Calculated properties

- intermediate complex in the gas-phase protolytic reaction between NbI₅ and N₂H₄ forming Nb(NH₂NH)I₄ and HI, on the singlet surface, old H-N bond retained and new Nb-N bond formed, other reacting bonds absent: ωB97X-D3(BJ) hydrogen–iodine distance for the bond that the reaction forms 2.38 Å, Mayer bond order of the new H–I bond made by the reaction 0.25